Crystal, Case, Theory, Theoretical bandgap energy [eV]
Sn2SeTe, "sheet, +1% biaxial strain in its plane", GW (G₀W₀@r²SCAN), 1.80